{"formula": "gas-phase dissociation ZnMe(OSiH3)⁻ → ZnMe⁻ + SiH3O", "xc": "ωB97M-V//ωB97X-D3(BJ)", "remark": "not checked against measurements", "reaction energy for dissociation at 0 K [eV]": 3.93}
{"formula": "amorphous In-Ga-Zn-O (In:Ga:Zn = 5:1:6)", "case": "In atom (with a share of the trapped electrons; neighbours O at 2.15, 2.17, 2.18, 2.22 and 2.29 Å; nearest metal In at 2.94 Å; 1.89 Å from the defect) at an O vacancy holding one H (charge -1; as H on metal; the missing O was bonded to 2 In and 2 Zn; nearest metals In at 1.6 Å, In at 1.9 Å, In at 2.5 Å, Zn at 2.5 Å and Zn at 2.8 Å)", "xc": "HSE06 ΔSCF on r2SCAN geometries", "remark": "not checked against measurements; a learned potential made the glass; it may ionize in a larger cell; metals trap two of the electrons, and in HSE06 such forms are almost never as stable as charge +1; includes a lasting rearrangement of the glass; without the cell's charged background, about 0.2 eV higher per unit of positive charge", "In 3d XPS binding energy shift vs. the mean over In atoms in the defect-free film [eV]": -0.60}
{"formula": "beta-Si3N4", "sg": "P63/m", "case": "C on Si's site next to Mg on Si's site, charge -2, C1 symmetry", "xc": "RPBE at r2SCAN's lattice", "remark": "further local modes may be missing", "minimum C-N bond distance at the defect site [Å]": 1.327}
{"formula": "aqueous Si-N bond scission in Si(NH2)3-NHSiF3 (a cluster representing silicon nitride) by HF in the presence of H3O⁺", "case": "associative mechanism, 3 additional explicit waters, preformed etchant complex at 1 mol/L", "xc": "ωB97M-V/SMD//B3LYP-D4", "remark": "this method missed its lab check", "electronic energy of the reactant complex relative to the isolated reactants [kJ mol⁻¹]": -90.2, "ΔEel(separated reactants → TS1, Si–O formation + H transfer) [kJ mol⁻¹]": -73.9, "electronic energy of intermediate 1 (adduct) referenced to the infinitely separated reactants [kJ mol⁻¹]": -121.4, "second-step (2 H transfers) transition-state electronic energy relative to the reactants at infinite separation [kJ mol⁻¹]": -120.6, "ΔEel(separated reactants → adduct IM2) [kJ mol⁻¹]": -170.2, "ΔEel of the H-transfer transition state TS3 vs. separated reactants [kJ mol⁻¹]": -148.5}
{"formula": "the gas-phase dissociation TiI4⁺ → TiI3⁺ + I", "xc": "ωB97M-V//ωB97X-D3(BJ)", "remark": "not checked against measurements; includes a large, rough spin-orbit shift", "reaction energy for dissociation at 0 K [eV]": 1.46}
{"formula": "gaseous GeH2Cl⁺", "case": "singlet, cation of: chlorogermyl radical", "xc": "ωB97X-D3(BJ)", "harmonic frequency 1 of 6 (lowest to highest) [cm⁻¹]": 537, "harmonic frequency 2 of 6 (lowest to highest) [cm⁻¹]": 571, "harmonic frequency 3 of 6 (lowest to highest) [cm⁻¹]": 669, "harmonic frequency 4 of 6 (lowest to highest) [cm⁻¹]": 841, "harmonic frequency 5 of 6 (lowest to highest) [cm⁻¹]": 2258, "harmonic frequency 6 of 6 (lowest to highest) [cm⁻¹]": 2304}
{"formula": "TaI5 + AlCl3 → TaClI4 + AlCl2I (gas-phase ligand exchange)", "xc": "ωB97X-D3(BJ)", "length of the new tantalum–chlorine bond in the first reaction product [Å]": 2.31, "MBO(Ta–Cl) for the new bond in the first product": 1.17, "Hirshfeld charge of Ta in the first product [e]": 0.38}
{"formula": "clean TiN(100) versus amorphous SiO2 with a surface OH density of 4.1 per nm²", "case": "initial uptake of (2,4-dimethylpentadienyl)(ethylcyclopentadienyl)ruthenium after the inhibitor ethanol (100 Pa; a layer with a one-molecule gap in each cell wherever it stays), at 10 Pa precursor", "xc": "transition-state theory on rev-vdW-DF2//r2SCAN+rVV10 (no better than guessing on published processes)", "remark": "this method missed its lab check on sticking probabilities; first steps on ideal surfaces, not a film's selectivity; one patch of a glass that a learned potential made; the limits are for a further step that takes 1 s or no time; the slab has a lower form; this approach missed its lab check on selectivity; uptake on SiO2 is rough; uptake on TiN(100) is rough", "lower limit of log10 of the uptake rate on TiN(100) over that on SiO2 at 150 °C": -53.0, "upper bound on log10(r_TiN(100)/r_SiO2) at 150 °C": -43.6}